{"formula": "AlGaIn2O6", "sg": "R3", "xc": "PBE+D3(BJ)", "directionally averaged hole effective mass (harmonic mean) [m0]": 1.987}
{"formula": "PdAu2In3", "sg": "R3m", "xc": "GGA-PBEsol", "remark": "doubtful: it includes the strain energy of another functional's geometry", "enthalpy of formation [eV atom⁻¹]": -0.20}